Relaxed structures from a DFT study of an adlayer of HfCp on Si-terminated HfSi(210) (axes b < c < a)

They can include metastable forms and reference structures, such as a clean host or a free molecule. Learned potentials proposed many of the starting structures, and made any amorphous part.

A slab (C25H25Hf53Si48), relaxed in rev-vdW-DF2 with the first 40 atoms held:
151
Lattice="14.6273 0 0 -0.3528 14.6231 0 0 0 25" pbc="T T F"
Si 0.354 1.42 6
Si 6.852 2.216 6
Si 11.236 5.076 6
Si 3.107 5.872 6
Si 7.491 8.732 6
Si 13.99 9.527 6
Si 3.746 12.387 6
Si 10.244 13.183 6
Hf 12.425 0.544 6.156
Hf 2.293 3.295 6.156
Hf 8.68 4.2 6.156
Hf 13.176 6.951 6.156
Hf 4.935 7.856 6.156
Hf 9.431 10.607 6.156
Hf 1.19 11.512 6.156
Hf 5.686 14.262 6.156
Hf 9.094 0.878 6.669
Hf 13.59 3.629 6.669
Hf 5.349 4.534 6.669
Hf 9.845 7.285 6.669
Hf 1.604 8.19 6.669
Hf 6.1 10.94 6.669
Hf 12.486 11.846 6.669
Hf 2.355 14.596 6.669
Si 4.535 1.957 6.825
Si 11.034 2.753 6.825
Si 0.79 5.613 6.825
Si 7.289 6.409 6.825
Si 11.673 9.269 6.825
Si 3.543 10.065 6.825
Si 7.928 12.925 6.825
Si -0.201 13.721 6.825
Si 4.901 0.217 8.543
Si 9.285 3.077 8.543
Si 1.156 3.873 8.543
Si 5.54 6.732 8.543
Si 12.038 7.528 8.543
Si 1.795 10.388 8.543
Si 8.293 11.184 8.543
Si 12.677 14.044 8.543
Hf 0.374 1.276 8.699
Hf 2.964 5.88 8.73
Hf 7.508 8.588 8.729
Hf 3.724 12.262 8.747
Hf 6.729 2.193 8.753
Hf 11.205 4.959 8.755
Hf 13.865 9.514 8.762
Hf 10.097 13.176 8.777
Hf 11.631 1.63 9.242
Hf 3.407 2.534 9.215
Hf 7.93 5.289 9.245
Hf 14.281 6.234 9.239
Hf 0.425 12.592 9.243
Si 13.476 3.632 9.324
Si 5.347 4.425 9.335
Hf 4.151 8.943 9.253
Hf 10.541 9.87 9.268
Si 6 10.925 9.294
Si 12.468 11.755 9.335
Hf 6.786 13.55 9.269
Si 9.057 0.795 9.408
Si 9.756 7.268 9.415
Si 1.593 8.099 9.421
Si 2.265 14.559 9.382
Si 13.791 1.879 10.983
Si 3.6 4.698 11.016
Si 6.292 9.179 11.045
Hf 4.832 0.212 11.188
Hf 9.304 3.005 11.209
Hf 5.503 6.601 11.239
Hf 11.965 7.571 11.169
Hf 1.825 10.327 11.201
Hf 8.155 11.18 11.167
Si 10.77 12.041 11.246
Hf 12.683 13.953 11.198
Hf 1.039 3.841 11.298
Si -0.081 8.459 11.339
Si 7.384 1.093 11.396
Si 10.12 5.6 11.383
Si 2.588 12.911 11.369
Hf 13.141 10.673 11.628
Hf 4.861 11.553 11.572
Hf 1.41 0.601 11.651
Hf 5.954 3.371 11.701
Hf 12.434 4.233 11.697
Hf 9.384 14.258 11.733
Hf 2.298 6.91 11.786
Hf 8.561 7.986 11.773
Si 3.414 2.358 12.011
Si 7.802 5.301 12.024
Si 14.223 6.171 11.968
Si 11.563 1.666 12.141
Si 10.656 9.693 12.132
Si 0.281 12.599 12.073
Si 6.759 13.35 12.112
Si 4.074 9.006 12.162
Hf 14.076 2.282 13.515
Hf 6.676 9.889 13.518
Hf 3.643 4.537 13.614
Hf 9.527 11.545 13.748
H 9.768 0.262 13.938
H 8.97 7.672 14.031
H 6.128 2.437 14.225
Hf 0.556 5.181 14.194
H 11.839 13.707 14.194
H 13.348 7.813 14.437
C 8.14 8.343 14.361
C 9.615 13.901 14.418
H 1.368 8.309 14.494
H 6.375 6.958 14.553
C 5.494 3.178 14.73
H 6.74 5.013 14.663
C 10.93 13.396 14.702
H 1.925 0.875 14.892
C 6.878 7.859 14.883
C 5.83 4.528 15.001
C 8.416 9.638 15.041
H 13.931 14.084 15.016
C 14.077 7.291 15.052
C 0.848 7.548 15.076
C 0.951 1.263 15.184
C 14.38 0.512 15.28
H 9.477 9.891 15.298
H 3.765 1.928 15.405
C 4.265 2.893 15.394
C 8.71 13.277 15.353
H 7.642 13.473 15.417
C 0.665 2.599 15.633
C 13.343 1.371 15.734
C 10.821 12.42 15.718
C 4.797 5.096 15.786
C 6.371 8.806 15.796
H 12.302 1.094 15.885
H 1.422 3.354 15.85
C 7.286 9.872 15.928
C 13.905 2.653 15.986
C 13.805 6.235 15.959
C 1.44 6.675 16.03
C 3.836 4.074 16.06
H 11.641 11.839 16.137
C 9.455 12.383 16.144
H 12.823 5.822 16.177
H 4.777 6.114 16.167
H 2.491 6.655 16.3
H 5.392 8.76 16.273
H 13.381 3.495 16.428
C 0.414 5.864 16.578
H 7.136 10.745 16.558
H 3.005 4.162 16.754
H 9.067 11.749 16.937
H 0.537 5.112 17.355

A slab (C25H25Hf53Si48), relaxed in rev-vdW-DF2 with the first 40 atoms held:
151
Lattice="14.6273 0 0 -0.3528 14.6231 0 0 0 25" pbc="T T F"
Si 0.354 1.42 6
Si 6.852 2.216 6
Si 11.236 5.076 6
Si 3.107 5.872 6
Si 7.491 8.732 6
Si 13.99 9.527 6
Si 3.746 12.387 6
Si 10.244 13.183 6
Hf 12.425 0.544 6.156
Hf 2.293 3.295 6.156
Hf 8.68 4.2 6.156
Hf 13.176 6.951 6.156
Hf 4.935 7.856 6.156
Hf 9.431 10.607 6.156
Hf 1.19 11.512 6.156
Hf 5.686 14.262 6.156
Hf 9.094 0.878 6.669
Hf 13.59 3.629 6.669
Hf 5.349 4.534 6.669
Hf 9.845 7.285 6.669
Hf 1.604 8.19 6.669
Hf 6.1 10.94 6.669
Hf 12.486 11.846 6.669
Hf 2.355 14.596 6.669
Si 4.535 1.957 6.825
Si 11.034 2.753 6.825
Si 0.79 5.613 6.825
Si 7.289 6.409 6.825
Si 11.673 9.269 6.825
Si 3.543 10.065 6.825
Si 7.928 12.925 6.825
Si -0.201 13.721 6.825
Si 4.901 0.217 8.543
Si 9.285 3.077 8.543
Si 1.156 3.873 8.543
Si 5.54 6.732 8.543
Si 12.038 7.528 8.543
Si 1.795 10.388 8.543
Si 8.293 11.184 8.543
Si 12.677 14.044 8.543
Hf 6.726 2.202 8.74
Hf 2.974 5.881 8.679
Hf 7.497 8.591 8.749
Hf 13.853 9.544 8.72
Hf 3.725 12.251 8.749
Hf 0.345 1.284 8.756
Hf 11.231 4.944 8.763
Hf 10.108 13.154 8.806
Hf 3.394 2.534 9.227
Hf 7.935 5.289 9.236
Hf 14.279 6.185 9.232
Hf 0.42 12.598 9.25
Hf 6.778 13.548 9.206
Hf 11.658 1.618 9.256
Si 5.343 4.433 9.316
Si 1.608 8.09 9.32
Hf 4.183 8.953 9.283
Hf 10.548 9.868 9.279
Si 2.258 14.561 9.343
Si 9.072 0.787 9.392
Si 13.501 3.583 9.357
Si 9.769 7.253 9.387
Si 6.009 10.928 9.357
Si 12.471 11.757 9.388
Si 3.572 4.706 10.963
Si -0.115 8.339 10.993
Si 6.317 9.181 11.136
Hf 4.762 0.296 11.162
Hf 9.311 3.017 11.198
Hf 1.048 3.878 11.214
Hf 11.994 7.505 11.201
Hf 1.79 10.255 11.237
Hf 12.669 13.952 11.189
Si 7.372 1.185 11.325
Hf 5.504 6.585 11.253
Hf 8.154 11.19 11.253
Si 2.583 12.893 11.301
Si 13.817 1.906 11.351
Si 10.113 5.595 11.351
Si 10.797 12.008 11.356
Hf 1.484 0.595 11.613
Hf 12.388 4.231 11.636
Hf 2.269 6.954 11.616
Hf 5.935 3.413 11.671
Hf 8.63 7.966 11.711
Hf 13.247 10.583 11.69
Hf 4.872 11.546 11.714
Hf 9.338 14.221 11.733
Si 6.69 13.514 11.848
Si 7.807 5.271 12.01
Si 11.485 1.625 12.063
Si 3.385 2.461 12.137
Si 10.688 9.667 12.098
Si 0.279 12.661 12.052
Si 14.308 6.089 12.16
Si 4.064 8.931 12.236
Hf 3.688 4.851 13.522
Hf 0.376 8.474 13.493
H 3.574 11.638 13.571
H 9.164 7.302 13.8
Hf 6.651 9.511 13.788
Hf 9.453 11.24 13.922
H 9.772 14.581 14.119
H 13.037 10.91 14.231
C 4.402 11.989 14.242
Hf 6.723 12.404 14.153
C 8.348 7.854 14.326
H 6.669 6.37 14.357
H 12.037 13.137 14.373
H 4.002 14.201 14.356
C 9.868 13.611 14.631
H 12.048 8.426 14.668
C 13.572 10.068 14.694
C 7.126 7.259 14.787
C 4.451 13.314 14.803
C 11.092 12.93 14.873
C 13.019 8.788 15.002
C 8.607 9.007 15.163
H 4.832 10.01 15.226
C 5.116 11.086 15.158
H 9.632 9.419 15.291
C 0.231 10.147 15.313
H 0.904 11.002 15.262
H 1.911 2.951 15.393
C 2.629 3.753 15.547
H 1.339 5.579 15.511
C 8.856 13.029 15.483
C 2.327 5.138 15.612
H 4.579 2.659 15.674
C 4.034 3.599 15.691
C 3.547 5.845 15.801
C 13.977 8.063 15.751
H 7.932 13.573 15.768
C 4.603 4.891 15.854
H 3.646 6.927 15.868
C 6.633 8.033 15.863
C 10.868 11.949 15.878
H 5.659 5.103 16.002
C 0.485 8.908 15.953
C 5.18 13.261 16.008
H 13.86 7.045 16.116
C 7.548 9.086 16.117
H 11.619 11.277 16.288
C 5.577 11.917 16.256
C 9.509 12.03 16.281
H 5.711 7.85 16.411
H 1.384 8.646 16.508
H 5.401 14.116 16.646
H 7.447 9.84 16.891
H 9.035 11.425 17.05
H 6.131 11.579 17.129

A slab (C25H25Hf53Si48), relaxed in rev-vdW-DF2 with the first 40 atoms held:
151
Lattice="14.6273 0 0 -0.3528 14.6231 0 0 0 25" pbc="T T F"
Si 0.354 1.42 6
Si 6.852 2.216 6
Si 11.236 5.076 6
Si 3.107 5.872 6
Si 7.491 8.732 6
Si 13.99 9.527 6
Si 3.746 12.387 6
Si 10.244 13.183 6
Hf 12.425 0.544 6.156
Hf 2.293 3.295 6.156
Hf 8.68 4.2 6.156
Hf 13.176 6.951 6.156
Hf 4.935 7.856 6.156
Hf 9.431 10.607 6.156
Hf 1.19 11.512 6.156
Hf 5.686 14.262 6.156
Hf 9.094 0.878 6.669
Hf 13.59 3.629 6.669
Hf 5.349 4.534 6.669
Hf 9.845 7.285 6.669
Hf 1.604 8.19 6.669
Hf 6.1 10.94 6.669
Hf 12.486 11.846 6.669
Hf 2.355 14.596 6.669
Si 4.535 1.957 6.825
Si 11.034 2.753 6.825
Si 0.79 5.613 6.825
Si 7.289 6.409 6.825
Si 11.673 9.269 6.825
Si 3.543 10.065 6.825
Si 7.928 12.925 6.825
Si -0.201 13.721 6.825
Si 4.901 0.217 8.543
Si 9.285 3.077 8.543
Si 1.156 3.873 8.543
Si 5.54 6.732 8.543
Si 12.038 7.528 8.543
Si 1.795 10.388 8.543
Si 8.293 11.184 8.543
Si 12.677 14.044 8.543
Hf 0.372 1.273 8.7
Hf 6.709 2.237 8.719
Hf 13.853 9.532 8.691
Hf 10.118 13.18 8.705
Hf 11.219 4.944 8.757
Hf 2.983 5.842 8.768
Hf 7.486 8.597 8.753
Hf 3.724 12.253 8.78
Hf 7.912 5.282 9.244
Hf 14.285 6.199 9.244
Hf 10.548 9.852 9.229
Hf 6.776 13.515 9.208
Si 9.078 0.776 9.339
Hf 11.639 1.629 9.252
Hf 3.402 2.561 9.253
Si 13.485 3.611 9.317
Si 1.6 8.088 9.317
Hf 4.187 8.942 9.255
Hf 0.44 12.599 9.26
Si 5.317 4.451 9.4
Si 9.756 7.245 9.354
Si 6.013 10.911 9.38
Si 12.502 11.738 9.359
Si 2.262 14.573 9.379
Si 7.344 1.117 11.029
Si 13.785 1.862 10.984
Si -0.161 8.375 10.989
Si 10.759 12.019 11.026
Hf 4.778 0.258 11.196
Hf 9.266 2.964 11.239
Hf 1.019 3.83 11.224
Hf 5.534 6.648 11.203
Hf 11.948 7.531 11.219
Hf 1.774 10.259 11.233
Si 6.349 9.218 11.322
Hf 8.197 11.21 11.287
Hf 12.652 13.938 11.278
Si 3.615 4.733 11.403
Si 10.087 5.558 11.35
Si 2.62 12.879 11.401
Hf 12.406 4.208 11.646
Hf 8.634 7.898 11.63
Hf 1.437 0.627 11.669
Hf 6.022 3.296 11.724
Hf 2.221 7.036 11.652
Hf 13.151 10.618 11.703
Hf 4.943 11.556 11.74
Hf 9.366 14.259 11.668
Si 6.721 13.526 11.907
Si 7.76 5.334 12.025
Si 3.398 2.417 12.061
Si 4.044 8.938 12.058
Si 10.583 9.699 12.098
Si 0.279 12.626 12.063
Si 11.535 1.647 12.182
Si 14.295 6.104 12.155
Hf 13.936 2.24 13.513
Hf 0.223 8.472 13.52
Hf 7.758 1.039 13.584
Hf 10.41 11.996 13.587
H 4.148 11.426 13.803
H 5.978 3.801 14.069
Hf 7.414 12.496 14.137
C 5.071 11.605 14.408
H 6.035 9.574 14.452
C 6.559 2.993 14.551
H 8.606 3.901 14.673
C 5.93 10.561 14.896
C 7.92 3.115 14.98
H 4.977 1.506 15.078
C 6.003 1.848 15.196
H 2.775 7.48 15.165
H 2.343 10.142 15.166
H 4.619 13.643 15.226
H 1.276 3.904 15.294
C 5.186 12.719 15.302
H 12.955 12.657 15.308
C 1.829 7.972 15.385
C 1.605 9.377 15.398
C 0.461 3.21 15.492
H 12.078 10.11 15.525
C 11.931 12.354 15.518
H 1.513 1.232 15.569
C 0.587 1.8 15.621
C 13.712 3.547 15.632
H 13.284 4.545 15.576
C 11.471 11.003 15.645
H 10.819 14.296 15.634
C 0.609 7.335 15.737
C 10.817 13.21 15.693
C 13.916 1.265 15.84
C 8.201 2.031 15.844
C 12.99 2.341 15.848
H 0.451 6.262 15.816
C 0.249 9.607 15.756
H -0.222 10.58 15.864
C 10.088 11.028 15.9
C 9.649 12.395 15.884
H 13.677 0.214 15.983
C 7.016 1.244 15.981
H 11.913 2.261 15.98
C 14.258 8.341 15.959
H 9.455 10.152 16.023
C 6.577 11.042 16.051
H 13.224 8.168 16.25
H 9.156 1.832 16.328
C 6.121 12.371 16.305
H 8.698 12.774 16.28
H 6.896 0.382 16.626
H 7.298 10.494 16.652
H 6.407 12.98 17.16

A slab (C30H30Hf54Si48), relaxed in rev-vdW-DF2 with the first 40 atoms held:
162
Lattice="14.6273 0 0 -0.3528 14.6231 0 0 0 25" pbc="T T F"
Si 0.354 1.42 6
Si 6.852 2.216 6
Si 11.236 5.076 6
Si 3.107 5.872 6
Si 7.491 8.732 6
Si 13.99 9.527 6
Si 3.746 12.387 6
Si 10.244 13.183 6
Hf 12.425 0.544 6.156
Hf 2.293 3.295 6.156
Hf 8.68 4.2 6.156
Hf 13.176 6.951 6.156
Hf 4.935 7.856 6.156
Hf 9.431 10.607 6.156
Hf 1.19 11.512 6.156
Hf 5.686 14.262 6.156
Hf 9.094 0.878 6.669
Hf 13.59 3.629 6.669
Hf 5.349 4.534 6.669
Hf 9.845 7.285 6.669
Hf 1.604 8.19 6.669
Hf 6.1 10.94 6.669
Hf 12.486 11.846 6.669
Hf 2.355 14.596 6.669
Si 4.535 1.957 6.825
Si 11.034 2.753 6.825
Si 0.79 5.613 6.825
Si 7.289 6.409 6.825
Si 11.673 9.269 6.825
Si 3.543 10.065 6.825
Si 7.928 12.925 6.825
Si -0.201 13.721 6.825
Si 4.901 0.217 8.543
Si 9.285 3.077 8.543
Si 1.156 3.873 8.543
Si 5.54 6.732 8.543
Si 12.038 7.528 8.543
Si 1.795 10.388 8.543
Si 8.293 11.184 8.543
Si 12.677 14.044 8.543
Hf 0.365 1.28 8.74
Hf 6.726 2.204 8.743
Hf 11.223 4.948 8.743
Hf 7.502 8.592 8.74
Hf 13.863 9.516 8.743
Hf 3.733 12.259 8.743
Hf 2.968 5.846 8.808
Hf 10.106 13.158 8.808
Hf 7.923 5.281 9.22
Hf 14.268 6.226 9.21
Hf 0.433 12.593 9.22
Hf 6.778 13.538 9.21
Hf 11.654 1.629 9.262
Hf 3.401 2.554 9.272
Si 5.325 4.441 9.33
Hf 4.164 8.941 9.262
Hf 10.539 9.866 9.272
Si 12.463 11.752 9.33
Si 9.079 0.783 9.381
Si 13.494 3.609 9.352
Si 9.764 7.255 9.378
Si 1.589 8.095 9.38
Si 6.004 10.921 9.352
Si 2.274 14.567 9.378
Hf 4.835 0.237 11.138
Si 13.803 1.865 11.117
Hf 11.973 7.549 11.139
Si 6.313 9.177 11.117
Hf 9.342 2.994 11.193
Hf 5.554 6.603 11.182
Hf 1.852 10.306 11.193
Hf 12.691 13.914 11.182
Si 7.413 1.156 11.308
Hf 1.015 3.858 11.269
Si 10.108 5.599 11.296
Si -0.077 8.467 11.308
Hf 8.152 11.17 11.269
Si 2.618 12.911 11.296
Si 3.632 4.694 11.373
Si 10.77 12.006 11.373
Hf 6.017 3.357 11.608
Hf 13.154 10.669 11.608
Hf 1.465 0.637 11.702
Hf 12.388 4.236 11.718
Hf 2.225 6.932 11.696
Hf 8.602 7.949 11.702
Hf 4.898 11.548 11.718
Hf 9.362 14.243 11.697
Si 14.231 6.18 11.88
Si 6.741 13.491 11.88
Si 7.811 5.249 11.986
Si 0.321 12.561 11.985
Si 3.545 2.326 12.095
Si 10.682 9.637 12.095
Si 11.556 1.599 12.19
Si 4.066 8.911 12.191
H 11.088 4.434 13.527
H 3.597 11.746 13.526
Hf 14.103 2.148 13.77
H 8.973 7.109 13.777
Hf 6.614 9.461 13.77
H 1.483 14.419 13.777
Hf 2.278 3.757 13.95
Hf 9.415 11.072 13.949
H 3.742 6.641 14.113
H 10.885 13.954 14.113
C 11.919 4.738 14.221
Hf 14.272 5.052 14.194
C 4.427 12.05 14.221
Hf 6.781 12.365 14.194
C 1.056 0.385 14.312
H 6.446 6.298 14.291
H 11.685 6.979 14.284
C 8.194 7.698 14.312
H 13.584 13.607 14.289
H 4.193 14.292 14.282
C 6.93 7.165 14.736
C 14.067 14.474 14.734
C 3.306 5.9 14.789
C 12.044 6.066 14.76
C 10.444 13.215 14.788
C 4.552 13.379 14.76
H 1.232 6.714 15.098
H 8.372 14.033 15.088
C 1.359 1.507 15.167
H 12.238 2.746 15.226
C 12.529 3.815 15.177
C 1.937 5.873 15.226
C 8.498 8.821 15.166
H 4.746 10.059 15.226
C 5.036 11.128 15.177
C 9.074 13.192 15.221
H 2.394 1.882 15.307
H 5.054 4.603 15.302
H 9.532 9.196 15.305
H 12.188 11.914 15.309
C 4.001 4.846 15.426
C 11.134 12.159 15.429
C 13.942 0.634 15.809
C 6.453 7.95 15.809
C 12.719 5.982 16
C 5.226 13.295 15.999
C 0.279 1.638 16.095
C 7.417 8.954 16.095
C 3.075 4.141 16.25
C 1.807 4.798 16.175
C 10.204 11.457 16.25
C 8.938 12.118 16.169
H 12.993 0.49 16.322
C 12.99 4.617 16.281
H 5.504 7.806 16.323
C 5.497 11.93 16.282
H 12.983 6.826 16.635
H 5.49 14.14 16.635
H 0.953 4.615 16.819
H 8.083 11.94 16.814
H 0.204 2.388 16.878
H 3.315 3.307 16.906
H 7.343 9.704 16.877
H 10.44 10.624 16.909
H 13.467 4.243 17.184
H 5.973 11.556 17.185

A slab (C30H30Hf54Si48), relaxed in rev-vdW-DF2 with the first 40 atoms held:
162
Lattice="14.6273 0 0 -0.3528 14.6231 0 0 0 25" pbc="T T F"
Si 0.354 1.42 6
Si 6.852 2.216 6
Si 11.236 5.076 6
Si 3.107 5.872 6
Si 7.491 8.732 6
Si 13.99 9.527 6
Si 3.746 12.387 6
Si 10.244 13.183 6
Hf 12.425 0.544 6.156
Hf 2.293 3.295 6.156
Hf 8.68 4.2 6.156
Hf 13.176 6.951 6.156
Hf 4.935 7.856 6.156
Hf 9.431 10.607 6.156
Hf 1.19 11.512 6.156
Hf 5.686 14.262 6.156
Hf 9.094 0.878 6.669
Hf 13.59 3.629 6.669
Hf 5.349 4.534 6.669
Hf 9.845 7.285 6.669
Hf 1.604 8.19 6.669
Hf 6.1 10.94 6.669
Hf 12.486 11.846 6.669
Hf 2.355 14.596 6.669
Si 4.535 1.957 6.825
Si 11.034 2.753 6.825
Si 0.79 5.613 6.825
Si 7.289 6.409 6.825
Si 11.673 9.269 6.825
Si 3.543 10.065 6.825
Si 7.928 12.925 6.825
Si -0.201 13.721 6.825
Si 4.901 0.217 8.543
Si 9.285 3.077 8.543
Si 1.156 3.873 8.543
Si 5.54 6.732 8.543
Si 12.038 7.528 8.543
Si 1.795 10.388 8.543
Si 8.293 11.184 8.543
Si 12.677 14.044 8.543
Hf 6.725 2.2 8.749
Hf 2.972 5.878 8.696
Hf 7.499 8.587 8.733
Hf 13.853 9.547 8.723
Hf 0.346 1.285 8.751
Hf 11.222 4.944 8.759
Hf 3.732 12.251 8.751
Hf 10.098 13.182 8.751
Hf 11.659 1.619 9.241
Hf 3.404 2.538 9.229
Hf 7.928 5.274 9.229
Hf 14.27 6.21 9.204
Hf 10.542 9.849 9.25
Hf 0.424 12.596 9.244
Hf 6.786 13.545 9.221
Si 5.343 4.429 9.325
Si 1.597 8.098 9.348
Hf 4.17 8.95 9.287
Si 2.259 14.559 9.344
Si 9.066 0.797 9.403
Si 13.5 3.598 9.366
Si 9.753 7.242 9.368
Si 6.012 10.926 9.361
Si 12.471 11.75 9.384
Si 3.591 4.718 11.006
Si -0.14 8.449 11.049
Si 6.321 9.167 11.098
Si 10.741 12.025 11.107
Hf 4.782 0.285 11.152
Hf 9.313 3.014 11.188
Hf 5.517 6.596 11.249
Hf 11.925 7.569 11.171
Hf 12.643 13.948 11.208
Si 7.384 1.185 11.344
Si 13.819 1.901 11.31
Hf 1.041 3.896 11.279
Hf 1.809 10.278 11.252
Hf 8.141 11.166 11.313
Si 2.597 12.895 11.305
Si 10.131 5.582 11.358
Hf 1.474 0.59 11.616
Hf 5.934 3.384 11.665
Hf 12.429 4.252 11.711
Hf 2.233 6.945 11.669
Hf 8.592 7.904 11.674
Hf 13.141 10.628 11.748
Hf 4.895 11.547 11.722
Hf 9.378 14.238 11.778
Si 14.21 6.219 11.905
Si 6.71 13.523 11.901
Si 11.512 1.645 12.001
Si 7.801 5.244 11.993
Si 0.28 12.651 12.033
Si 3.411 2.404 12.093
Si 10.562 9.718 12.085
Si 4.074 8.925 12.239
Hf 3.283 4.676 13.587
Hf 0.322 8.323 13.601
H 3.699 11.649 13.607
Hf 6.554 9.36 13.736
Hf 10.08 11.854 13.683
H 11.585 4.17 13.756
H 9.125 7.252 13.776
H 9.958 0.413 13.993
H 13.222 11.109 14.048
Hf 0.257 5.151 14.128
C 4.571 11.972 14.239
Hf 6.927 12.289 14.151
H 6.642 6.304 14.301
C 8.32 7.793 14.326
H 4.255 14.199 14.325
H 13.412 2.275 14.435
C 12.508 4.331 14.364
C 9.894 14.03 14.379
H 12.152 14.159 14.427
C 13.792 10.294 14.544
C 7.08 7.191 14.75
H 1.224 11.174 14.665
C 4.677 13.303 14.779
C 11.241 13.711 14.821
C 13.331 3.267 14.873
C 0.526 10.399 14.976
H 12.182 8.838 15.082
H 12.099 6.385 15.164
C 8.577 8.889 15.215
C 13.212 9.17 15.206
H 9.476 9.507 15.206
C 5.264 11.054 15.161
C 8.974 13.207 15.209
C 12.64 5.447 15.254
H 4.911 10.005 15.287
H 4.739 2.499 15.474
H 8.007 13.665 15.54
C 4.168 3.414 15.613
H 5.762 4.986 15.609
C 4.706 4.739 15.652
H 2.088 2.65 15.781
C 2.773 3.494 15.782
C 3.628 5.641 15.821
C 6.56 7.959 15.818
C 11.169 12.726 15.829
C 2.409 4.882 15.864
H 3.681 6.726 15.865
C 0.785 9.322 15.858
C 13.968 3.736 16.037
C 14.213 8.559 16.002
C 5.409 13.241 15.979
C 7.495 9.001 16.104
C 9.818 12.409 16.091
C 5.769 11.892 16.243
C 13.547 5.079 16.275
H 1.464 5.286 16.251
H 1.735 9.114 16.346
H 12.028 12.241 16.292
H 5.636 7.767 16.359
H 14.077 7.701 16.65
H 5.665 14.097 16.602
H 0.038 3.173 16.654
H 9.465 11.697 16.836
H 7.394 9.749 16.884
H 13.836 5.685 17.131
H 6.304 11.554 17.127

A slab (C30H30Hf54Si48), relaxed in rev-vdW-DF2 with the first 40 atoms held:
162
Lattice="14.6273 0 0 -0.3528 14.6231 0 0 0 25" pbc="T T F"
Si 0.354 1.42 6
Si 6.852 2.216 6
Si 11.236 5.076 6
Si 3.107 5.872 6
Si 7.491 8.732 6
Si 13.99 9.527 6
Si 3.746 12.387 6
Si 10.244 13.183 6
Hf 12.425 0.544 6.156
Hf 2.293 3.295 6.156
Hf 8.68 4.2 6.156
Hf 13.176 6.951 6.156
Hf 4.935 7.856 6.156
Hf 9.431 10.607 6.156
Hf 1.19 11.512 6.156
Hf 5.686 14.262 6.156
Hf 9.094 0.878 6.669
Hf 13.59 3.629 6.669
Hf 5.349 4.534 6.669
Hf 9.845 7.285 6.669
Hf 1.604 8.19 6.669
Hf 6.1 10.94 6.669
Hf 12.486 11.846 6.669
Hf 2.355 14.596 6.669
Si 4.535 1.957 6.825
Si 11.034 2.753 6.825
Si 0.79 5.613 6.825
Si 7.289 6.409 6.825
Si 11.673 9.269 6.825
Si 3.543 10.065 6.825
Si 7.928 12.925 6.825
Si -0.201 13.721 6.825
Si 4.901 0.217 8.543
Si 9.285 3.077 8.543
Si 1.156 3.873 8.543
Si 5.54 6.732 8.543
Si 12.038 7.528 8.543
Si 1.795 10.388 8.543
Si 8.293 11.184 8.543
Si 12.677 14.044 8.543
Hf 6.724 2.202 8.742
Hf 2.976 5.874 8.694
Hf 7.498 8.593 8.746
Hf 13.854 9.543 8.727
Hf 3.728 12.254 8.746
Hf 0.344 1.283 8.751
Hf 11.222 4.943 8.764
Hf 10.106 13.159 8.802
Hf 3.407 2.539 9.227
Hf 7.934 5.283 9.236
Hf 14.273 6.202 9.205
Hf 0.419 12.594 9.242
Hf 6.777 13.545 9.205
Hf 11.659 1.621 9.252
Si 5.349 4.428 9.323
Si 1.603 8.092 9.34
Hf 4.174 8.949 9.287
Hf 10.544 9.866 9.283
Si 2.258 14.562 9.342
Si 9.07 0.787 9.387
Si 13.498 3.592 9.373
Si 9.763 7.252 9.382
Si 6.006 10.925 9.356
Si 12.462 11.757 9.376
Si 3.601 4.708 11.002
Si -0.114 8.425 11.049
Hf 4.773 0.284 11.15
Si 6.317 9.181 11.132
Hf 9.316 3.006 11.193
Hf 5.522 6.597 11.238
Hf 11.962 7.534 11.167
Hf 1.812 10.276 11.249
Hf 12.662 13.943 11.182
Si 7.381 1.181 11.325
Si 13.811 1.893 11.322
Hf 1.047 3.884 11.278
Hf 8.151 11.187 11.259
Si 2.587 12.9 11.291
Si 10.131 5.584 11.365
Si 10.784 12 11.353
Hf 1.474 0.595 11.616
Hf 2.255 6.934 11.647
Hf 5.945 3.387 11.665
Hf 12.427 4.239 11.722
Hf 8.622 7.96 11.709
Hf 13.203 10.62 11.685
Hf 4.872 11.547 11.713
Hf 9.337 14.219 11.724
Si 14.231 6.196 11.909
Si 6.696 13.513 11.852
Si 11.486 1.595 12.04
Si 7.807 5.261 12.002
Si 0.283 12.656 12.04
Si 3.418 2.405 12.092
Si 10.684 9.658 12.127
Si 4.079 8.916 12.236
Hf 3.292 4.682 13.584
Hf 0.396 8.29 13.601
H 3.584 11.673 13.557
H 11.597 4.138 13.761
H 9.112 7.261 13.796
Hf 6.641 9.513 13.783
Hf 9.451 11.224 13.931
Hf 0.27 5.139 14.136
H 13.307 11.019 14.149
C 4.409 12.009 14.239
Hf 6.734 12.402 14.161
H 9.737 14.559 14.175
H 6.594 6.386 14.316
C 8.308 7.825 14.325
H 12.025 13.139 14.348
C 12.521 4.322 14.364
H 4.034 14.226 14.356
H 13.43 2.271 14.492
H 1.334 11.174 14.596
C 13.919 10.256 14.654
C 9.862 13.591 14.679
C 7.067 7.255 14.767
C 4.47 13.332 14.804
C 13.342 3.272 14.906
C 11.096 12.914 14.87
C 0.682 10.382 14.956
H 12.095 6.392 15.115
C 12.638 5.457 15.233
C 8.581 8.967 15.169
H 4.818 10.02 15.21
C 5.108 11.095 15.154
H 12.394 8.755 15.301
C 13.423 9.111 15.341
H 9.607 9.375 15.293
H 4.7 2.44 15.424
C 8.877 12.978 15.54
C 4.154 3.368 15.583
C 4.727 4.677 15.636
H 5.789 4.899 15.581
H 2.056 2.656 15.769
C 2.762 3.482 15.769
C 3.674 5.604 15.829
C 6.582 8.03 15.846
C 1.04 9.305 15.803
C 2.437 4.876 15.876
H 3.756 6.687 15.885
C 10.909 11.907 15.857
H 7.952 13.498 15.859
C -0.125 8.516 16.048
C 5.191 13.266 16.013
C 13.962 3.769 16.069
C 7.515 9.063 16.114
H 2.035 9.114 16.201
H 11.681 11.241 16.236
C 13.533 5.115 16.272
H 1.502 5.298 16.268
C 5.571 11.915 16.257
C 9.558 11.963 16.294
H 5.651 7.862 16.384
H 0.026 3.222 16.707
H -0.185 7.655 16.703
H 5.417 14.115 16.658
H 7.422 9.816 16.891
H 13.805 5.741 17.119
H 9.109 11.336 17.061
H 6.12 11.568 17.13
